Compound  Symmetry  Case  Method  Heat of formation [eV per atom]  measured
SrB4O7  Pmn21  -  HSE06  -2.7  formation enthalpy -3332.6 kJ/mol (orthorhombic, 298 K)
cobalt(II) antimonate  P4$_{2}$/mnm, tetragonal  -  r²SCAN  -1.5  -
GdCdAlTiO6  P21  -  r²SCAN+U  -3.1  -
BaHBr  P4/nmm  -  GGA-PBE  -1.4  -
Pm$_{3}$Ac$_{2}$S$_{4}$  P$\bar{3}$m1, trigonal  -  r²SCAN+rVV10  -2.1  -
cesium hexafluorotitanate(IV)  Fm$\bar{3}$m, cubic  -  PBE0  -3.4  -
PbPt3Se5  P31m  -  r²SCAN  -0.4  -
Pb$_{2}$VTcO$_{6}$  P4/nbm, tetragonal  -  r²SCAN+U  -1.8  -
Li$_{2}$AgAs  P6$_{3}$/mmc, hexagonal  -  r²SCAN  -0.6  -
Cs$_{2}$AgAu  R$\bar{3}$m, rhombohedral  -  r²SCAN+rVV10  0.0  -
Cs$_{2}$Cd$_{5}$S$_{6}$  Pm, monoclinic  -  r²SCAN  -0.9  -
Ni$_{2}$TaTe$_{2}$S  P2$_{1}$/m, monoclinic  -  r²SCAN+rVV10  -0.5  -
MgNi$_{8}$  I4/mmm, tetragonal  -  r²SCAN  0.0  -
K$_{2}$PdCl$_{5}$  P4/mmm, tetragonal  NM calculation  r²SCAN+rVV10  -1.5  -
potassium iodate  R3m, rhombohedral  -  r²SCAN  -0.9  KIO3 (P1): formation enthalpy -501 kJ/mol (298 K)
KCo4Se4  I4/mmm  -  r²SCAN  -0.4  -